Calculated properties

Mg4W2O9(0 0 1) (No. 15), top layer Mg, then 3 O, from the bulk band edges; r2SCAN+U; ionization potential 3.24 eV
RbVBr3(10-10) (No. 185), top layer a half layer of Br, then RbVBr, from the bulk band edges; HSE06; ionization potential 6.16 eV
AlCr3VS8(11-20) (No. 160), top layer a half layer of Cr2S4, then AlCrVS4, from the bulk band edges; r2SCAN; ionization potential 6.02 eV
La3SbO7 (Cmcm), (100) surface, ending in La over 3 O, from the bulk band edges; r2SCAN; ionization potential 3.04 eV
CuRhSnS4(0 0 1) (No. 74), top layer 2 S, then 2 Sn, from the bulk band edges; r2SCAN; ionization potential 5.41 eV
HgCd7Te8(1 1 0) (No. 216), top layer HgCd3Te4, then Cd4Te4, from the bulk band edges; HSE06; ionization potential 5.70 eV
BaAl2Te4(1 0 0) (No. 125), top layer 2 Te, then BaAl2, from the bulk band edges; HSE06; ionization potential 5.92 eV
ilmenite-type manganese metagermanate(01-12), top layer O, then O and Mn, from the bulk band edges; r2SCAN+U; ionization potential 5.79 eV
K2Te (Fm-3m), (331) surface, ending in K over Te, from the bulk band edges; r2SCAN+rVV10; ionization potential 4.23 eV
C12H16AgBF4N4O2(1 1 0) (No. 81), top layer F, then HF, AgB, F (out of HF) and N, from the bulk band edges; r2SCAN+rVV10; ionization potential 7.76 eV
Ba2Mn2OSe2F2(1 0 3) (No. 139), top layer Se, then F, from the bulk band edges; HSE06; ionization potential 4.46 eV
CsOH·3H2O(1 0 -1) (No. 14), top layer H, then CsH, from the bulk band edges; r2SCAN+rVV10; ionization potential 5.99 eV
stannite copper cadmium tin sulfide(1 0 2), top layer 2 S, then Cu2CdSn, from the bulk band edges; r2SCAN; ionization potential 5.39 eV
MoN2 (molybdenum dinitride) (No. 187), (10-10) surface, top layer 2 N, then Mo, from the bulk band edges; HSE06; ionization potential 5.25 eV
SrCrF4(0 0 1) (No. 140), top layer a half layer of Cr, then 2 F, from the bulk band edges; HSE06; ionization potential 6.17 eV
Na2NbO2(AsO4) (C2/c), (001) surface, ending in half a plane of O over O, NaOAs, Nb, 2 O, O, 2 Na, O, 2 O, Nb, NaOAs, O, 2 O and O, from the bulk band edges; HSE06; ionization potential 8.73 eV